DFT results

Sr5Au2O8 (space group I4/mmm) / DFT-r2SCAN / optical dielectric constant: 4.27 / lowest zone-center optical phonon frequency: 78 1/cm / frequency of the highest optical mode at the Γ point (LO–TO splitting included): 619 1/cm